We ran HSE06 with independent particles, at 248 nm on thortveitite (Sc2Si2O7) [C2/m] and found that its HSE06 birefringence at 248 nm (if below the direct band gap) is 0.076 and its n at 248 nm (HSE06, for ħω < direct Eg) is 1.87.